When the Mn-Pd-Ni compound Mn2PdNi6 (C2/m) is calculated with AM05, the calculated band gap is 0.00 eV.

We ran mBJ on MgSc2SiSe6 (R-3) and found that its calculated band gap is 1.20 eV.

We ran hybrid DFT (HSE06) on Ga5AsSe4 (Immm) and found that its calculated band gap is 0.00 eV.

We ran DFT (r2SCAN) on strontium zirconium oxide (Sr4Zr3O10) (I4/mmm) (-1% uniaxial strain along [110]) and found that its calculated band gap is 3.81 eV.